- InAl4As4Sb [R3m]: r²SCAN+SOC theoretical band gap 0.87 eV
- YSc$_{2}$Ni$_{3}$, (110)-oriented film, about 9 Å thick, with hafnium in place of the outermost scandium: HISS theoretical band gap 0.00 eV